DFT results

formula, space group, functional, lowest optical phonon at the zone centre (negative if imaginary) [cm⁻¹]
FePt2Ga, I4/mmm, GGA-PBEsol, 86.74
Fr2Na3I5, C2/m, r²SCAN, 27.99